First-principles data

crystal  symmetry  case  functional  volume [Å³/atom]
monoclinic TaNbW₂C₄  P2/m  (100)-plane biaxial strain: +1%  DFT (PBE)  11
rhombohedral HfNaTeSe  R3m  P = 8 GPa  DFT (PBE)  22
trigonal LaScAlN₃  P3m1  -  PET-MAD-S 1.6 (machine-learned potential)  12
monoclinic HfZrV₂S₈  P2/m  -  PBE+D3(BJ)  19